First-principles data

Task: estimate the r2SCAN result for Mg3Ga2S6 (R3).
Answer: largest thickness-shear coupling k² 2.9 %, maximum e31,f 0.29 C/m² and maximum harvesting FOM (e31,f)²/(ε_0ε_r) 1.2 GPa

Q: What does r2SCAN+U and HSE06 give for CaLaFeWO6 (P1)?
A: The largest thickness-shear coupling k² is 0.5 %, the maximum e31,f is 0.41 C/m² and the maximum harvesting FOM (e31,f)²/(ε_0ε_r) is 0.73 GPa.

Q: What does r2SCAN give for Bi3TiSbO9 (P21)?
A: The largest thickness-shear coupling k² is 6.7 %, the maximum e31,f is 2.82 C/m² and the maximum harvesting FOM (e31,f)²/(ε_0ε_r) is 13.8 GPa.

Task: estimate the r2SCAN+U and HSE06 result for neodymium iron borate (NdFe3(BO3)4) (R32).
Answer: largest thickness-shear coupling k² 13.1 %, maximum e31,f 1.76 C/m² and maximum harvesting FOM (e31,f)²/(ε_0ε_r) 25.4 GPa

Q: What does r2SCAN and HSE06 give for AgMgP2O7 (C2)?
A: The largest thickness-shear coupling k² is 6.9 %, the maximum e31,f is 1.00 C/m² and the maximum harvesting FOM (e31,f)²/(ε_0ε_r) is 9.5 GPa.

Q: What does r2SCAN give for ordered Mg0.25Zn0.75WO4 (P2)?
A: The largest thickness-shear coupling k² is 0.6 %, the maximum e31,f is 0.22 C/m² and the maximum harvesting FOM (e31,f)²/(ε_0ε_r) is 0.33 GPa.

Task: estimate the r2SCAN result for Cu2HgSiS4 (I-42m).
Answer: largest thickness-shear coupling k² 6.5 %, maximum e31,f 0.59 C/m² and maximum harvesting FOM (e31,f)²/(ε_0ε_r) 3.1 GPa

Task: estimate the r2SCAN result for ordered GaAs0.25P0.75 (P-43m).
Answer: largest thickness-shear coupling k² 0.4 %, maximum e31,f 0.17 C/m² and maximum harvesting FOM (e31,f)²/(ε_0ε_r) 0.3 GPa

Task: estimate the r2SCAN result for lanthanum fluoroselenide (LaSeF) (P-6m2).
Answer: largest thickness-shear coupling k² 11.3 %, maximum e31,f 1.26 C/m² and maximum harvesting FOM (e31,f)²/(ε_0ε_r) 11.5 GPa

Q: What does r2SCAN+rVV10 and r2SCAN give for ordered Mg0.5Cd0.5Te0.75Se0.25 (C2)?
A: The largest thickness-shear coupling k² is 1.6 %, the maximum e31,f is 0.18 C/m² and the maximum harvesting FOM (e31,f)²/(ε_0ε_r) is 0.4 GPa.

Task: estimate the r2SCAN result for Sr7H12Br2 (P-6).
Answer: largest thickness-shear coupling k² 0.6 %, maximum e31,f 0.15 C/m² and maximum harvesting FOM (e31,f)²/(ε_0ε_r) 0.27 GPa

Task: estimate the r2SCAN result for CuCdAlS3 (Cm).
Answer: largest thickness-shear coupling k² 2.6 %, maximum e31,f 0.32 C/m² and maximum harvesting FOM (e31,f)²/(ε_0ε_r) 1.4 GPa

Task: estimate the r2SCAN result for Na5Dy4Si4O16F (I-4).
Answer: largest thickness-shear coupling k² 0.6 %, maximum e31,f 0.34 C/m² and maximum harvesting FOM (e31,f)²/(ε_0ε_r) 0.98 GPa

Task: estimate the r2SCAN result for chalcopyrite-type CuPN2.
Answer: largest thickness-shear coupling k² 0.3 %, maximum e31,f 0.19 C/m² and maximum harvesting FOM (e31,f)²/(ε_0ε_r) 0.4 GPa

Q: What does r2SCAN give for ordered Sr0.5Ca1.5Ge (Pmc21)?
A: The largest thickness-shear coupling k² is 1.5 %, the maximum e31,f is 0.35 C/m² and the maximum harvesting FOM (e31,f)²/(ε_0ε_r) is 0.52 GPa.

Task: estimate the r2SCAN+U and HSE06 result for SrZnMnF6 (P312).
Answer: largest thickness-shear coupling k² 0.3 %, maximum e31,f 0.11 C/m² and maximum harvesting FOM (e31,f)²/(ε_0ε_r) 0.2 GPa

Task: estimate the r2SCAN+rVV10 and r2SCAN result for MgGaAlSe4 (I-4).
Answer: largest thickness-shear coupling k² 1.5 %, maximum e31,f 0.21 C/m² and maximum harvesting FOM (e31,f)²/(ε_0ε_r) 0.59 GPa

Task: estimate the r2SCAN+rVV10 and r2SCAN result for ordered MgTe0.8Se0.2 (P3m1).
Answer: largest thickness-shear coupling k² 4.0 %, maximum e31,f 0.28 C/m² and maximum harvesting FOM (e31,f)²/(ε_0ε_r) 1.2 GPa

Task: estimate the r2SCAN result for PdSi3P4 (I-42m).
Answer: largest thickness-shear coupling k² 4.2 %, maximum e31,f 0.80 C/m² and maximum harvesting FOM (e31,f)²/(ε_0ε_r) 3.5 GPa

Q: What does r2SCAN give for MgZn2S3 (Imm2)?
A: The largest thickness-shear coupling k² is 1.6 %, the maximum e31,f is 0.21 C/m² and the maximum harvesting FOM (e31,f)²/(ε_0ε_r) is 0.6 GPa.

Task: estimate the r2SCAN result for SrSiP2 (I-42d).
Answer: largest thickness-shear coupling k² 21.2 %, maximum e31,f 1.94 C/m² and maximum harvesting FOM (e31,f)²/(ε_0ε_r) 22.5 GPa

Q: What does r2SCAN and HSE06 give for Sm3NiAlS7 (P63)?
A: The largest thickness-shear coupling k² is 5.2 %, the maximum e31,f is 0.56 C/m² and the maximum harvesting FOM (e31,f)²/(ε_0ε_r) is 2.2 GPa.

Q: What does r2SCAN give for Bi6ZnO8(SO4)2 (C2)?
A: The largest thickness-shear coupling k² is 4.7 %, the maximum e31,f is 0.38 C/m² and the maximum harvesting FOM (e31,f)²/(ε_0ε_r) is 0.67 GPa.

Task: estimate the r2SCAN result for K2Zn2Si8O19 (C2).
Answer: largest thickness-shear coupling k² 1.5 %, maximum e31,f 0.22 C/m² and maximum harvesting FOM (e31,f)²/(ε_0ε_r) 0.94 GPa

Task: estimate the r2SCAN result for kesterite Cu2ZnGeS4 (I-4).
Answer: largest thickness-shear coupling k² 0.2 %, maximum e31,f 0.11 C/m² and maximum harvesting FOM (e31,f)²/(ε_0ε_r) 0.1 GPa

Task: estimate the r2SCAN result for IrPSe (Pca21).
Answer: largest thickness-shear coupling k² 0.1 %, maximum e31,f 0.25 C/m² and maximum harvesting FOM (e31,f)²/(ε_0ε_r) 0.41 GPa

Q: What does r2SCAN give for CuAlGeS4 (I-4)?
A: The largest thickness-shear coupling k² is 0.8 %, the maximum e31,f is 0.19 C/m² and the maximum harvesting FOM (e31,f)²/(ε_0ε_r) is 0.43 GPa.

Task: estimate the r2SCAN result for MgBe2S3 (Cc).
Answer: largest thickness-shear coupling k² 0.3 %, maximum e31,f 0.14 C/m² and maximum harvesting FOM (e31,f)²/(ε_0ε_r) 0.3 GPa

Q: What does r2SCAN give for Mg2SiO4 (Cmc21)?
A: The largest thickness-shear coupling k² is 3.8 %, the maximum e31,f is 1.83 C/m² and the maximum harvesting FOM (e31,f)²/(ε_0ε_r) is 20.5 GPa.

Q: What does r2SCAN give for ordered Mg0.5Zn0.5SiP2 (I-4)?
A: The largest thickness-shear coupling k² is 0.2 %, the maximum e31,f is 0.11 C/m² and the maximum harvesting FOM (e31,f)²/(ε_0ε_r) is 0.1 GPa.

Task: estimate the r2SCAN+U and HSE06 result for Ba2MnGe2O7 (P-421m).
Answer: largest thickness-shear coupling k² 0.3 %, maximum e31,f 0.10 C/m² and maximum harvesting FOM (e31,f)²/(ε_0ε_r) 0.14 GPa

Q: What does r2SCAN give for SrAg2SnS4 (I222)?
A: The largest thickness-shear coupling k² is 0.4 %, the maximum e31,f is 0.14 C/m² and the maximum harvesting FOM (e31,f)²/(ε_0ε_r) is 0.16 GPa.